{"compound": "Zn2Mg2CaSrGe4", "space_group": "C222, #21", "method": "HSE06", "remark": "doubtful: it includes the strain energy of another functional's geometry", "formation energy referenced to the I-4m2 phases of SrMgZnGe2 and CaMgZnGe2 [meV per atom]": 2.258}